| compound | symmetry | case | functional | remark | result |
|---|---|---|---|---|---|
| ZnHgCd$_{3}$Se$_{5}$ | #8 | - | MACE-MPA-0 (machine-learned potential) | - | enthalpy of formation -0.6 eV per atom |
| HfTi2Nb2N5 | R3m | -1% uniaxial strain along [0001] | GGA-PBE | doubtful | electronic DOS in a window of about ±0.2 eV centered on the Fermi energy 0.390 states/eV per atom |
| ordered W0.5Mo0.5PAs | Cm | uniaxially strained by +2% along [001], zero transverse strain | GGA-PBEsol | - | electronic DOS in a window of about ±0.2 eV centered on the Fermi energy 0.193 states/eV per atom; strain energy E$_{s}$ 5.258 meV atom⁻¹; σ$_{uniaxial}$ (tensile > 0) 5.430 GPa |
| As$_{2}$Se$_{3}$ | #12 | - | PBE+D3(BJ) | doubtful: the k-points may have missed a band edge, or a crossing of bands | hole effective mass (harmonic mean over directions) 0.233 m0 |